First-principles data

compound & symmetry & case & method & theoretical VBM–CBM gap [eV] \\
\hline
SnVS4 (110) surface & Imma, no. 74 & 4.9 Å film & r2SCAN+rVV10 & 0.0 \\
H2InPO5 & P-1, no. 2 & - & HISS & 6.7 \\